r²SCANh run on tetragonal Cd3SeTe2 (P-4m2) finished: calculated minimum direct band gap = 1.459 eV
HSE run on WHfSe3Te (P3m1) (remark: doubtful: it includes the strain energy of another functional's geometry) finished: formation energy from the elements = -0.70 eV per atom
GGA-PBEsol run on HgGaAlS3Se (P1) (remark: without LO-TO splitting) finished: highest phonon wavenumber at q = 0 (without LO–TO splitting) = 435 cm^-1
SCAN run on monoclinic BaGeAs2O8 (C2/m), (001) in-plane biaxial strain of +1% finished: calculated band-gap energy = 3.63 eV
HSE run on HfFeGa5 (P4/mmm), -3.6% uniaxial strain along [100], other dimensions held (remark: without LO-TO splitting) finished: highest phonon wavenumber at q = 0 (without LO–TO splitting) = 343 cm^-1
mTASK run on double perovskite MgLa2GeO6, P = 20 GPa finished: calculated minimum direct band gap = 6.123 eV
r²SCAN+D3(BJ) run on CaBi2ZrO6 (R3), at 1.5 GPa finished: calculated band-gap energy = 3.59 eV
MS1 run on tetragonal B2AsP (P-4m2) finished: mixing enthalpy with respect to F-43m BP and F-43m BAs = 16.50 meV per atom